## Cu2MgTiO4 [C2/m]
r2SCAN results
shear elastic modulus: 56 GPa
elastic modulus (E): 148 GPa